Simulation summary

Task: estimate the LDA result for intermetallic Sc3Cu2Li (P4/mmm, no. 123).
Answer: heat of formation -0.12 eV/atom

Q: What does PBE+U give for the barium holmium nickel oxide BaHo2Ni2O7 (C2/m, no. 12)?
A: The heat of formation is -2.60 eV/atom.

Task: estimate the GGA-PBEsol result for TaZr3Co4 (Pmmm).
Answer: heat of formation -0.26 eV/atom

Task: estimate the HSE result for GeLiNaO6Te (R3, no. 146).
Answer: heat of formation -1.64 eV/atom

Task: estimate the r2SCAN-L result for MnAl2Si (P63/mmc) (remark: doubtful: it includes the strain energy of another functional's geometry).
Answer: heat of formation -0.25 eV/atom

Task: estimate the SOGGA result for intermetallic Ti2Au4Cd3 (P-3m1, no. 164).
Answer: heat of formation -0.23 eV/atom

Q: What does PET-OMat-S (machine-learned potential) give for the molybdenum cobalt gallium carbide MoCoGaC (P6_3mc, no. 186)?
A: The heat of formation is -0.09 eV/atom.

Task: estimate the LDA result for AlCu2GaRh2Ru2 (P4mm, no. 99) (remark: doubtful: it includes the strain energy of another functional's geometry).
Answer: heat of formation -0.18 eV/atom

Q: What does r2SCAN-L give for intermetallic TaTi5Co2 (P-4m2, no. 115) (remark: doubtful: it includes the strain energy of another functional's geometry)?
A: The heat of formation is -0.09 eV/atom.

Q: What does r2SCAN+SOC give for Mo4Ag (I4/m)?
A: The heat of formation is 0.39 eV/atom.

Q: What does HSE give for Pt6Mn5Cu (C2/m) (remark: not the ground state; doubtful: it includes the strain energy of another functional's geometry)?
A: The heat of formation is -0.53 eV/atom.

Q: What does SevenNet-l3i5 (machine-learned potential) give for the nickel silicide Ni7Si (Fm-3m, no. 225)?
A: The heat of formation is -0.20 eV/atom.

Task: estimate the GGA-PBEsol result for CsLaLiO6Ru (F-43m, no. 216).
Answer: heat of formation -1.70 eV/atom

Task: estimate the optPBE-vdW result for the lithium scandium indium sulfide Li2ScInS4 (P222_1, no. 17) (remark: doubtful: it includes the strain energy of another functional's geometry).
Answer: heat of formation -1.43 eV/atom

Task: estimate the rev-vdW-DF2 result for Se3Sn2Te (P-6m2, no. 187).
Answer: heat of formation -0.13 eV/atom

Task: estimate the LDA result for CsLiInBi (R3m).
Answer: heat of formation -0.37 eV/atom

Q: What does r²SCAN give for Ag2BaGeSi (I4mm, no. 107)?
A: The heat of formation is -0.32 eV/atom.

Q: What does optB86b-vdW give for the copper cadmium tin sulfide Cu4CdSnS6 (P2/m, no. 10) (remark: doubtful: it includes the strain energy of another functional's geometry)?
A: The heat of formation is -0.32 eV/atom.

Q: What does r²SCAN give for Cu4ZrSnTe6 (Cm)?
A: The heat of formation is -0.28 eV/atom.

Task: estimate the WC result for TaAsS (P4/nmm) (remark: doubtful: it includes the strain energy of another functional's geometry).
Answer: heat of formation -0.32 eV/atom

Q: What does GGA-PBEsol give for TiTa3Co8 (P3m1)?
A: The heat of formation is -0.28 eV/atom.

Task: estimate the mBEEF result for Br5IK2Mo (I4mm, no. 107) (remark: doubtful: it includes the strain energy of another functional's geometry).
Answer: heat of formation -1.27 eV/atom

Q: What does GGA-PBEsol give for intermetallic Pd5Co2Sn (I4/mmm, no. 139)?
A: The heat of formation is -0.19 eV/atom.

Task: estimate the optB86b-vdW result for intermetallic PdAuAg2In6 (P2, no. 3) (remark: doubtful: it includes the strain energy of another functional's geometry).
Answer: heat of formation -0.07 eV/atom

Task: estimate the LDA result for Bi2In2S9Sb2 (C2/m, no. 12) (remark: doubtful: it includes the strain energy of another functional's geometry).
Answer: heat of formation -0.53 eV/atom

Q: What does SevenNet-0 (machine-learned potential) give for the silver titanium telluride Ag2TiTe3 (Cmc2_1, no. 36)?
A: The heat of formation is -0.27 eV/atom.

Task: estimate the vdW-DF-cx result for intermetallic Mg4CuGa (I422, no. 97).
Answer: heat of formation -0.09 eV/atom

Q: What does LDA give for the calcium scandium silver telluride Ca2ScAgTe4 (P2/m, no. 10) (remark: doubtful: it includes the strain energy of another functional's geometry)?
A: The heat of formation is -1.12 eV/atom.

Q: What does LDA give for distrontium iridium tetroxide (I4/mmm, no. 139)?
A: The heat of formation is -2.47 eV/atom.

Task: estimate the r2SCAN+rVV10 result for PdSeBr (C2/m).
Answer: heat of formation -0.48 eV/atom

Q: What does PET-OMat-S (machine-learned potential) give for the iron gallium carbide Fe3GaC2 (P6_3/mmc, no. 194)?
A: The heat of formation is 0.10 eV/atom.

Task: estimate the r2SCAN+rVV10 result for Hg4SnS3Te2 (R3m).
Answer: heat of formation -0.15 eV/atom